SrCa3Sn2 (Pmc21); r2SCAN; electron density of states mass: 0.38 m_e; effective density of conduction states at 300 K: 5.9e+18 per cm³; distance to the next conduction band: 0.08 eV; hole mass: 0.49 m_e; hole density of states mass: 0.84 m_e; effective density of valence states at 300 K: 1.9e+19 per cm³